DFT results

bare Mo(110) surface, surface Mo atom (bonded to 10 Mo, and to C of the adsorbate; 0.1 Å above the adsorbate-free surface's top heavy atom) beside the adsorbed product of the step OMe* → H2C=O* + H* (earlier: OMe is adsorbed alone), adsorbed at a surface density of 0.89 × 10¹⁴ per cm²
functional: r2SCAN+rVV10
remark: the product may have lower forms
shortest bond length Mo-Mo: 2.66 Å
longest bond length Mo-Mo: 3.18 Å
bond length Mo-C (to the adsorbate): 2.44 Å